DFT results

Within transition-state theory on RPBE with r2SCAN+rVV10's prefactor, a Cu self-adatom on Cu(100) in the presence of 0.25 ML I (remark: not checked against measurements; the added element's arrangement is assumed) is found to have a Γ$_{hop}$ per path in the easiest direction at 25 °C of 500000 s⁻¹, a Γ$_{hop}$ per path in the easiest direction at 100 °C of 1.2e+07 s⁻¹, a Γ$_{hop}$ per path in the easiest direction at 250 °C of 4.2e+08 s⁻¹ and a Γ$_{hop}$ per path in the easiest direction at 400 °C of 3.1e+09 s⁻¹.